Task: estimate the RPBE on r2SCAN geometries result for Ir-for-Ta substitution in amorphous Ru50Ta50 (averaged over sites) (remark: not checked against measurements; a learned potential made the glass; only 2 sites gave a value; sites were chosen for an easy hop of the host's atom).
Answer: barrier to hop into a neighbouring Ta vacancy 1.57 eV

Q: What does DFT (r2SCAN) give for Mo-for-Ta substitution in amorphous Ta50N32O18 (averaged over sites) (remark: not checked against measurements; a learned potential made the glass; the electronic state varies in some hops; sites were chosen for an easy hop of the host's atom)?
A: The barrier to hop into a neighbouring Ta vacancy is 1.57 eV.

Task: estimate the DFT (r2SCAN) result for W-for-Ta substitution in amorphous Ta36Si14N50 (averaged over sites) (remark: not checked against measurements; a learned potential made the glass; only 1 site gave a value; sites were chosen for an easy hop of the host's atom).
Answer: barrier to hop into a neighbouring Ta vacancy 1.71 eV

Q: What does DFT (r2SCAN) give for Ge-for-Ta substitution in amorphous Ru50Ta50 (averaged over sites) (remark: not checked against measurements; a learned potential made the glass; only 2 sites gave a value; sites were chosen for an easy hop of the host's atom)?
A: The barrier to hop into a neighbouring Ta vacancy is 0.48 eV.

Task: estimate the PBEsol on r2SCAN geometries result for Ir-for-Ta substitution in amorphous TaB2 (averaged over sites) (remark: not checked against measurements; a learned potential made the glass; sites were chosen for an easy hop of the host's atom).
Answer: barrier to hop into a neighbouring Ta vacancy 0.82 eV

Q: What does RPBE on r2SCAN geometries give for B-for-Ta substitution in amorphous Ta2N (averaged over sites) (remark: not checked against measurements; a learned potential made the glass; some hops don't start from their lowest state; sites were chosen for an easy hop of the host's atom)?
A: The barrier to hop into a neighbouring Ta vacancy is 0.44 eV.

Q: What does PBEsol on r2SCAN geometries give for Pt-for-Ta substitution in amorphous Ta50Si20N30 (averaged over sites) (remark: not checked against measurements; a learned potential made the glass; sites were chosen for an easy hop of the host's atom)?
A: The barrier to hop into a neighbouring Ta vacancy is 0.76 eV.

Task: estimate the PBEsol on r2SCAN geometries result for W on Ta's site in amorphous Ru37Ta37N26 (mean over sites) (remark: not checked against measurements; a learned potential made the glass; only 2 sites gave a value; sites were chosen for an easy hop of the host's atom).
Answer: barrier to hop into a neighbouring Ta vacancy 1.62 eV

Task: estimate the PBEsol on r2SCAN geometries result for Ir-for-Ta substitution in amorphous Ta50N32O18 (averaged over sites) (remark: not checked against measurements; a learned potential made the glass; some hops end in hardly any well; other atoms move most in some hops; sites were chosen for an easy hop of the host's atom).
Answer: barrier to hop into a neighbouring Ta vacancy 2.54 eV

Task: estimate the DFT (r2SCAN) result for Be-for-Ta substitution in amorphous Ta2N (averaged over sites) (remark: not checked against measurements; a learned potential made the glass; sites were chosen for an easy hop of the host's atom).
Answer: barrier to hop into a neighbouring Ta vacancy 0.87 eV

Q: What does DFT (r2SCAN) give for P-for-Ta substitution in amorphous TaN (averaged over sites) (remark: not checked against measurements; a learned potential made the glass; some hops don't start from their lowest state; sites were chosen for an easy hop of the host's atom)?
A: The barrier to hop into a neighbouring Ta vacancy is 0.67 eV.

Task: estimate the RPBE on r2SCAN geometries result for Mo-for-Ta substitution in amorphous Ta50C25N25 (averaged over sites) (remark: not checked against measurements; a learned potential made the glass; the electronic state varies in some hops; sites were chosen for an easy hop of the host's atom).
Answer: barrier to hop into a neighbouring Ta vacancy 1.15 eV and activation energy of the vacancy hop relative to Ta's own (barrier difference less binding) 0.05 eV

Q: What does DFT (r2SCAN) give for Ag-for-Ta substitution in amorphous Ta4N5 (averaged over sites) (remark: not checked against measurements; a learned potential made the glass; only 1 site gave a value; sites were chosen for an easy hop of the host's atom)?
A: The barrier to hop into a neighbouring Ta vacancy is 1.34 eV.

Q: What does PBEsol on r2SCAN geometries give for Cu on Ta's site in amorphous Ru37Ta37N26 (mean over sites) (remark: not checked against measurements; a learned potential made the glass; some hops don't start from their lowest state; only 2 sites gave a value; sites were chosen for an easy hop of the host's atom)?
A: The barrier to hop into a neighbouring Ta vacancy is 0.32 eV.

Q: What does DFT (r2SCAN) give for Ir-for-Ta substitution in amorphous Ta2N (averaged over sites) (remark: not checked against measurements; a learned potential made the glass; other atoms move most in some hops; some hops don't start from their lowest state; sites were chosen for an easy hop of the host's atom)?
A: The barrier to hop into a neighbouring Ta vacancy is 0.59 eV.

Q: What does RPBE on r2SCAN geometries give for Ga on Ta's site in amorphous TaN (mean over sites) (remark: not checked against measurements; a learned potential made the glass; other atoms move most in some hops; only 2 sites gave a value; sites were chosen for an easy hop of the host's atom)?
A: The barrier to hop into a neighbouring Ta vacancy is 0.56 eV.

Task: estimate the RPBE on r2SCAN geometries result for Mo-for-Ta substitution in amorphous TaN (averaged over sites) (remark: not checked against measurements; a learned potential made the glass; other atoms move most in some hops; some hops don't start from their lowest state; the electronic state varies in some hops; sites were chosen for an easy hop of the host's atom).
Answer: barrier to hop into a neighbouring Ta vacancy 1.04 eV

Q: What does RPBE on r2SCAN geometries give for Ti-for-Ta substitution in amorphous Ta4N (averaged over sites) (remark: not checked against measurements; a learned potential made the glass; some hops end in hardly any well; sites were chosen for an easy hop of the host's atom)?
A: The barrier to hop into a neighbouring Ta vacancy is 0.60 eV and the activation energy of the vacancy hop relative to Ta's own (barrier difference less binding) is -0.27 eV.

Q: What does RPBE on r2SCAN geometries give for B-for-Ta substitution in amorphous Ru50Ta50 (averaged over sites) (remark: not checked against measurements; a learned potential made the glass; only 1 site gave a value; sites were chosen for an easy hop of the host's atom)?
A: The barrier to hop into a neighbouring Ta vacancy is 0.84 eV.

Q: What does DFT (r2SCAN) give for Ag-for-Ta substitution in amorphous Ta4N (averaged over sites) (remark: not checked against measurements; a learned potential made the glass; only 2 sites gave a value; sites were chosen for an easy hop of the host's atom)?
A: The barrier to hop into a neighbouring Ta vacancy is 0.89 eV and the activation energy of the vacancy hop relative to Ta's own (barrier difference less binding) is -0.27 eV.

Task: estimate the RPBE on r2SCAN geometries result for Rh on Ta's site in amorphous TaC (mean over sites) (remark: not checked against measurements; a learned potential made the glass; some hops don't start from their lowest state; sites were chosen for an easy hop of the host's atom).
Answer: barrier to hop into a neighbouring Ta vacancy 0.64 eV

Task: estimate the RPBE on r2SCAN geometries result for K-for-Ta substitution in amorphous TaN (averaged over sites) (remark: not checked against measurements; a learned potential made the glass; other atoms move most in some hops; some hops don't start from their lowest state; only 1 site gave a value; sites were chosen for an easy hop of the host's atom).
Answer: barrier to hop into a neighbouring Ta vacancy 0.03 eV

Task: estimate the RPBE on r2SCAN geometries result for Mg-for-Ta substitution in amorphous TaN (averaged over sites) (remark: not checked against measurements; a learned potential made the glass; some hops end in hardly any well; sites were chosen for an easy hop of the host's atom).
Answer: barrier to hop into a neighbouring Ta vacancy 0.28 eV

Task: estimate the PBEsol on r2SCAN geometries result for Cu-for-Ta substitution in amorphous Ta4N (averaged over sites) (remark: not checked against measurements; a learned potential made the glass; sites were chosen for an easy hop of the host's atom).
Answer: barrier to hop into a neighbouring Ta vacancy 0.54 eV

Q: What does RPBE on r2SCAN geometries give for Al-for-Ta substitution in amorphous Ru50Ta50 (averaged over sites) (remark: not checked against measurements; a learned potential made the glass; only 2 sites gave a value; sites were chosen for an easy hop of the host's atom)?
A: The barrier to hop into a neighbouring Ta vacancy is 0.44 eV.

Q: What does PBEsol on r2SCAN geometries give for Mo-for-Ta substitution in amorphous Ta4N (averaged over sites) (remark: not checked against measurements; a learned potential made the glass; sites were chosen for an easy hop of the host's atom)?
A: The barrier to hop into a neighbouring Ta vacancy is 1.01 eV.

Q: What does DFT (r2SCAN) give for Sn-for-Ta substitution in amorphous Ta4N5 (averaged over sites) (remark: not checked against measurements; a learned potential made the glass; sites were chosen for an easy hop of the host's atom)?
A: The barrier to hop into a neighbouring Ta vacancy is 1.00 eV.

Q: What does RPBE on r2SCAN geometries give for Si-for-Ta substitution in amorphous Ta50C25N25 (averaged over sites) (remark: not checked against measurements; a learned potential made the glass; some hops don't start from their lowest state; sites were chosen for an easy hop of the host's atom)?
A: The barrier to hop into a neighbouring Ta vacancy is 0.29 eV.

Task: estimate the PBEsol on r2SCAN geometries result for Mg-for-Ta substitution in amorphous TaC (averaged over sites) (remark: not checked against measurements; a learned potential made the glass; other atoms move most in some hops; some hops don't start from their lowest state; only 2 sites gave a value; sites were chosen for an easy hop of the host's atom).
Answer: barrier to hop into a neighbouring Ta vacancy 0.84 eV and activation energy of the vacancy hop relative to Ta's own (barrier difference less binding) -0.70 eV

Task: estimate the RPBE on r2SCAN geometries result for Cu-for-Ta substitution in amorphous Ta39Al14N47 (averaged over sites) (remark: not checked against measurements; a learned potential made the glass; sites were chosen for an easy hop of the host's atom).
Answer: barrier to hop into a neighbouring Ta vacancy 0.35 eV

Q: What does PBEsol on r2SCAN geometries give for Si on Ta's site in amorphous TaC (mean over sites) (remark: not checked against measurements; a learned potential made the glass; only 2 sites gave a value; sites were chosen for an easy hop of the host's atom)?
A: The barrier to hop into a neighbouring Ta vacancy is 0.38 eV.

Q: What does PBEsol on r2SCAN geometries give for Pd-for-Ta substitution in amorphous Ta4N5 (averaged over sites) (remark: not checked against measurements; a learned potential made the glass; sites were chosen for an easy hop of the host's atom)?
A: The barrier to hop into a neighbouring Ta vacancy is 0.82 eV.